Calculated properties

Within strained cells' stresses (r²SCAN), rhombohedral SnGeSe2 in R3m, #160 (temperature: 900, bands: hse06, carriers: electrons, doping: 19) is found to have a longitudinal modulus, as AMSET was given it of 40 GPa.
rhombohedral AgBiTeSe in R3m, #160 (temperature: 300, bands: hse06, carriers: holes, doping: 19) was studied in strained cells' stresses (r²SCAN+rVV10), where its longitudinal modulus, as AMSET was given it equals 90 GPa.
Within strained cells' stresses (r²SCAN+rVV10), cubic Au3TaTe4 in P-43m, #215 (temperature: 600, bands: hse06, carriers: electrons, doping: 19) is found to have a longitudinal modulus, as AMSET was given it of 56 GPa.
Within strained cells' stresses (r²SCAN+rVV10), monoclinic As2Te2Se in P2_1/c, #14 (temperature: 600, bands: hse06, carriers: electrons, doping: 19) is found to have a longitudinal modulus, as AMSET was given it of 40 GPa.
Within strained cells' stresses (r²SCAN), tetragonal InO in I4/mmm, #139 (temperature: 900, bands: hse06, carriers: electrons, doping: 19) is found to have a longitudinal modulus, as AMSET was given it of 133 GPa.
Within strained cells' stresses (r²SCAN), monoclinic Ag2ZnIn2S5 in Cm, #8 is found to have a longitudinal modulus, as AMSET was given it of 86 GPa.
Within strained cells' stresses (r²SCAN+rVV10), tetragonal AgAu2NbTe4 in P-42m, #111 (temperature: 900, bands: hse06, carriers: electrons, doping: 19) is found to have a longitudinal modulus, as AMSET was given it of 51 GPa.
rhombohedral LiZr2Rh2CuSn2 in R3m, #160 (temperature: 600, bands: hse06, carriers: holes, doping: 19) was studied in strained cells' stresses (r²SCAN+rVV10), where its longitudinal modulus, as AMSET was given it equals 215 GPa.